Calculated properties

* Zn5Se4S [I-4]: r2SCAN+rVV10 formation energy -0.85 eV atom⁻¹
* Nb<sub>3</sub>WP<sub>6</sub>O<sub>24</sub> [R3], face: (1 0 4): a learned potential, on slabs that it relaxed and DFT didn't weighted surface energy ⟨γ⟩ from the Wulff construction (slabs optimised with an ML potential, not with DFT) 1.00 J/m2, fractional contribution of the dominant facet family to the Wulff surface area, using MLFF-relaxed rather than DFT-relaxed slabs 29 %, flatness of the Wulff polyhedron based on surface slabs relaxed only with a machine-learned force field 1.033, equilibrium crystal shape (ECS) elongation from MLFF-relaxed slabs without DFT relaxation 1, ECS sphericity from MLFF-relaxed slabs without DFT relaxation 0.96, proportion of the equilibrium habit covered by {104} faces, based on MLP-relaxed slabs without DFT re-relaxation 18 %
* ordered Mg<sub>0.5</sub>Zn<sub>0.5</sub>O [Pna2<sub>1</sub>], V<sub>O</sub>: the study of a defect in DD-RSH-CAM (with r2SCAN's lattice and size correction) donor level below the CBM (DD-RSH-CAM) 2.03 eV, depth of the deepest CTL from the closest band edge (DD-RSH-CAM functional) 2.09 eV
* MgV2O5 [Cmcm]: hybrid DFT (HSE06) formation energy -2.71 eV atom⁻¹
* niobium germanide (NbGe) [P2<sub>1</sub>3]: DFT (r2SCAN) average formation energy E<sub>f</sub> for a vacancy set 2.62 eV
* vanadium iron carbide (V<sub>15</sub>FeC<sub>8</sub>) [Cm]: DFT (r2SCAN) mass density 5.93 g/cm^3, signed distance to the hull of all other phases (positive above) 60 meV per atom, cohesive energy per atom 6.15 eV atom⁻¹, density of states at the Fermi level 0.43 per eV per atom
* AlSiCN [P3m1]: hybrid DFT (HSE06) computed lowest direct bandgap 5.41 eV
* cobalt rhodium silver arsenide (Co<sub>23</sub>Rh<sub>24</sub>AgAs<sub>24</sub>) [Pm]: DFT (r2SCAN) formation energy -0.23 eV atom⁻¹
* NaAl5Ti2O12 [Pbam]: hybrid DFT (HSE06) net spin moment 0.00 μ_B/atom
* C14 YOs2 [P63/mmc], (10-11) surface: r2SCAN+rVV10 specific surface energy 2.59 J/m2
* La<sub>4</sub>RhAu<sub>3</sub> intermetallic [Pmm2]: DFT (r2SCAN) formation energy -0.87 eV atom⁻¹
* L10 GaTi: r2SCAN+rVV10 B<sub>0</sub> 131 GPa
* radium zirconium ruthenium oxide (Ra<sub>4</sub>ZrRu<sub>3</sub>O<sub>12</sub>) [R-3m], (01-12) surface plane: DFT (r2SCAN) E<sub>ads</sub>(H) on an anion -0.69 eV
* ordered Cd<sub>0.25</sub>Zn<sub>0.75</sub>Te [I-42m], neutral V<sub>Te</sub>: r2SCAN+rVV10 change in total supercell magnetisation on introducing a vacancy 0.00 Bohr magnetons
* Pt2Ga3 [P-3m1]: DFT-PBEsol elastic shear modulus 44 GPa, elastic modulus 121 GPa
* lutetium rhodium carbide (LuRh<sub>3</sub>C) [Pm-3m], (100) surface plane: r2SCAN+rVV10 specific surface energy 2.24 J/m2